Simulation summary

At the DFT (PBEsol) level, polar o-Hf0.5Zr0.5O2 with 6.25% of the cations replaced by Ga and 1.56% of the O sites left vacant as compensation (biaxially strained (-3%) (001) film, one Hf15Zr15Ga2O63 special quasi-random supercell, monodomain state, direction 1 the long axis and direction 3 the polar axis, with P measured from fluorite) (remark: not checked against measurements) shows an elastic modulus C11 of 422 GPa, an elastic modulus C22 of 394 GPa, an elastic modulus C33 of 424 GPa, an elastic modulus C23 of 165 GPa, an elastic modulus C13 of 133 GPa and an elastic modulus C12 of 213 GPa. At the DFT (PBEsol) level, wurtzite AlN co-doped with Ca (12.5% of cation sites) and Ge (12.5% of cation sites) (single-domain, fully relaxed Al36Ca6Ge6N48 supercell, one special quasi-random structure) (remark: not checked against measurements) shows an elastic modulus C11 of 303 GPa, an elastic modulus C12 of 128 GPa, an elastic modulus C13 of 103 GPa, an elastic modulus C33 of 289 GPa and an elastic modulus C44 of 87 GPa.